DFT results

With MACE-MPA-0 (machine-learned potential), we obtain for Hf3Cd2HgGa6 [C2/m] a B_0 of 97 GPa.

Calculations on Ca-site Sr (Sr_Ca) in BaCaZnP2 [Cmc21, #36] (substitution level 1/12) with r²SCAN yield a theoretical maximum gap around the Fermi energy of 0.922 eV and a theoretical HOMO-LUMO energy gap ΔE_HL of 0.922 eV.